| formula | space group | theory | CBM effective mass [m_e] |
|---|---|---|---|
| MgCd₃Zn₂S₆ | P3m1 | hybrid DFT (HSE06) | 0.21 |